Computed values

Crystal & Symmetry & Case & Functional & Remark & Result \\
\hline
zinc-blende InP & - & $\mathrm{Mg_{In}}$-$\mathrm{O_{P}}$ pair, charge 0, atom: Mg with 1 O at 2.09 Å and 3 P at 2.57 Å, part of the defect & PBEsol ΔSCF on r2SCAN geometries & such values missed their lab check, which had only other elements; one k-point can split like atoms by about 0.3 eV; the frozen core may make Mg's shifts 10 to 20% too large & Mg 2p core-level binding energy shift relative to substitutional Mg on the In site in charge state -1 0.98 eV \\
4H-SiC & P6$_{3}$mc & $\mathrm{Mg_{Si}}$-$\mathrm{S_{C}}$ pair, polytype 4H, total charge Q = +1, local symmetry C_3v & HSE06 at r2SCAN's lattice & - & average Mg–C bond length (3 bonds of the defect Mg, 96-site supercell, single k-point) 2.045 Å \\
non-crystalline In–Ga–Zn oxide with [In]:[Ga]:[Zn] = 2:1:3 & - & Ga atom (bonded to 4 O at 1.82 to 1.84 Å), quenched structure 5, no defects & LAK on r2SCAN geometries & such values missed their lab check; a learned potential made the glass; the sign means little, as η is near 1 & gallium-71 quadrupolar coupling C_Q 13.0 MHz \\
Ir(acac)3 adsorbed on Ir(111) precovered with 11.2 Al per nm² & - & 1.61 nm² cell, acac: acetylacetonate & optB88-vdW//rev-vdW-DF2 & the same calculation in rev-vdW-DF2 missed its lab check on clean surfaces; the surface itself rearranges; the layer rearranges into a higher form than its reference, and a lower one may exist; the search may have missed a lower arrangement of the layer & E$_{ad}$ (negative = bound) -3.85 eV; change in E$_{ads}$ with respect to the pristine surface (positive = less strongly bound) -1.64 eV \\